DFT results

Cs2CaZnBr6 (#225) was studied in HSE06@PBE, where its computed min. direct gap equals 3.656 eV. Within DFT-PBE, TaNb4N5 (R-3m) (at 3 GPa) is found to have a unit-cell parameter a of 3.122 Å, a c of 38.01 Å, a mass per unit volume of 9.671 g/cm^3, an average nearest-neighbor distance of 2.194 Å, a minimum first-shell coordination distance d_min of Ta of 2.181 Å and a distance from Ta to its farthest first-shell neighbor of 2.181 Å.